First-principles data

DFT-LDA run on ZrTiAs2 (space group P-3m1), (11-20) surface, 3.7 Å film (remark: doubtful: it includes the strain energy of another functional's geometry) finished: specific surface energy = 1.3 J m-2
DFT-LDA run on CrCo3 (space group P63/mmc) finished: DOS near EF (about ±0.2 eV) = 1.199 states/eV per atom, largest local magnetic moment (spin contribution) = 0.002 Bohr magnetons
r2SCAN+rVV10 run on antiperovskite Sr₃SnO (remark: doubtful: it includes the strain energy of another functional's geometry) finished: formation energy = -1.8 eV/atom
r2SCAN+rVV10 run on Heusler FeCo₂Ge (remark: doubtful) finished: spin polarization near EF = 18.41 %
HSE run on MgInAlSe₄ (space group I-4), substitutional Si impurity at the Al site, 1 in 8 (remark: doubtful: it includes the strain energy of another functional's geometry) finished: energy of substitution = 2.9 eV
r²SCAN run on CrMnRuSb (space group F-43m), neutral Mn-on-Sb antisite, 32-atom cell finished: DOS near EF (about ±0.4 eV) = 0.383 states/eV per atom, spin polarization near EF = 73.43 %, net μ_spin per cell = 66.02 Bohr magnetons, largest local magnetic moment (spin contribution) = 4.120 Bohr magnetons
GGA-PBEsol run on CoPtNi₂ (space group I4/mmm), (100) slab, 3.6 Å film finished: specific surface energy = 2.5 J m-2
r²SCAN run on NbMo (space group Fd-3m), (111) slab, 11.1 Å film finished: work function = 3.9 eV
r²SCAN run on Pt₃Pd₂Cu (space group P-3m1), (10-10) slab, 4.7 Å film finished: work function = 5.4 eV
HSE03 run on gallium monoxide, (110)-cut slab, about 9 Å thick, with Al for the outermost Ga (remark: doubtful: a missing or small moment may come from starting with too little spin, or none) finished: computed band gap = 0.0 eV
GGA-PBEsol run on ZrCuGa (space group F-43m), substitutional Ti impurity at the Zr site, 1 in 8 finished: DOS near EF (about ±0.4 eV) = 0.244 states/eV per atom
HSE run on Sc₂TeSe (space group P-6m2), (11-20) slab, 7.7 Å film finished: work function = 3.3 eV
GGA-PBEsol run on Mo₂SiGe₃ (space group Cm), (010) slab, 6.5 Å film finished: specific surface energy = 2.4 J m-2
optPBE-vdW run on Hf4SnC2Se (space group P-6m2), (11-20) surface, 6.7 Å film finished: work function = 3.9 eV
r²SCAN run on V₄CP₂N (space group P-3m1), neutral N monovacancy, 32-atom cell, from the pure elements finished: energy of formation = 1.6 eV
r²SCAN run on CsKS (space group P4/nmm), neutral K vacancy, 24-atom cell, from the pure elements finished: energy of formation = 2.8 eV